Simulation summary

| Crystal | Symmetry | Method | Remark | Formation energy from the elements [eV/atom] |
|---|---|---|---|---|
| Mo₉PtRuCu | P4mm | DFT (LDA) | doubtful: it includes the strain energy of another functional's geometry | 0.10 |
| Mg₃SnS₂Te₂ | P4/mmm | PET-OMat-S (machine-learned potential) | - | -0.79 |
| GaSn2N | P63/mmc | WC | - | 0.18 |
| ordered WS₁.₅Se₀.₅ | P3m1 | PBE+D3(BJ) | - | -0.85 |
| NiCuAl₅ | Cm | DFT-PBEsol | - | -0.22 |
| Cs₂SnSe₃ | C2/m | DFT-r2SCAN | - | -1.11 |
| ordered Rb₀.₅K₀.₅LaS₂ | C2/m | DFT-PBE | - | -1.92 |
| ordered AgCl₀.₅Br₀.₅ | Imma | DFT (LDA) | doubtful: it includes the strain energy of another functional's geometry | -0.42 |
| SnPBr | P3m1 | DFT (LDA) | doubtful: it includes the strain energy of another functional's geometry | -0.28 |
| NiCu₂AuSn₂ | I4mm | DFT-PBEsol | - | -0.12 |
| NdMn₇O₁₂ | Im3̄ | PBE+U | - | -2.24 |
| CaCdSi₂O₆ | C2/c | DFT-PBEsol | - | -2.62 |